YAu3Al2 in Cmmm
functional: DFT-r2SCAN
interband ε2 (3 eV): 14
interband ε2 (5 eV): 6.9

Bi2GaLa in P4/mmm
functional: r2SCAN+rVV10
interband ε2 (0.5 eV): 101
interband ε2 (0.75 eV): 68
interband ε2 (1 eV): 35
interband ε2 (1.25 eV): 26
interband ε2 (1.5 eV): 22
interband ε2 (2 eV): 19

Ag2La3Rh2Si4 in Immm
functional: DFT-r2SCAN
interband ε2 (0.5 eV): 52
interband ε2 (0.75 eV): 27
interband ε2 (1 eV): 27
interband ε2 (1.25 eV): 19
interband ε2 (1.5 eV): 15
interband ε2 (2 eV): 13

Ag2AlZn3 in C2/m
functional: DFT-r2SCAN
interband ε2 (3 eV): 9.1
interband ε2 (5 eV): 2.3

Ag2In2Sr in I4/mmm
functional: DFT-r2SCAN
interband ε2 (3 eV): 7.5
interband ε2 (5 eV): 4.4

CuPZr in I4/mmm
functional: DFT-r2SCAN
interband ε2 (0.5 eV): 33
interband ε2 (0.75 eV): 19
interband ε2 (1 eV): 19
interband ε2 (1.25 eV): 19
interband ε2 (1.5 eV): 16
interband ε2 (2 eV): 17

TiW7 in Im-3m
functional: DFT-r2SCAN
interband ε2 (0.5 eV): 66
interband ε2 (0.75 eV): 36
interband ε2 (1 eV): 33
interband ε2 (1.25 eV): 33
interband ε2 (1.5 eV): 34
interband ε2 (2 eV): 25

Ta2NiB3 in Fmmm
functional: DFT-r2SCAN
interband ε2 (0.5 eV): 78
interband ε2 (0.75 eV): 44
interband ε2 (1 eV): 29
interband ε2 (1.25 eV): 21
interband ε2 (1.5 eV): 23
interband ε2 (2 eV): 18

SrAgAl in Pnma
functional: DFT-r2SCAN
interband ε2 (3 eV): 7.9
interband ε2 (5 eV): 3.0

AuC2Hf4N in R-3m
functional: DFT-r2SCAN
interband ε2 (3 eV): 8.6
interband ε2 (5 eV): 7.8

Ca4Sn15Sr in P4/mmm
functional: DFT-r2SCAN
interband ε2 (3 eV): 6.1
interband ε2 (5 eV): 5.0

GeNbPd in Pnma
functional: DFT-r2SCAN
interband ε2 (0.5 eV): 49
interband ε2 (0.75 eV): 31
interband ε2 (1 eV): 24
interband ε2 (1.25 eV): 30
interband ε2 (1.5 eV): 28
interband ε2 (2 eV): 25